Calculated properties

Compound  Space group  Functional  Elastic shear modulus [GPa]  Elastic modulus (E) [GPa]  Negative ratio of transverse to axial strain  ρ [g cm⁻³]  Bulk modulus [GPa]  AU
rhombohedral Ge2Te3  R-3m  r2SCAN+rVV10  7.6  21.3  0.40  6.36  30.1  8.8
orthorhombic Ag2HgSiS4  Pmn2_1  DFT-r2SCAN  15.7  43.2  0.38  5.31  59.8  0.36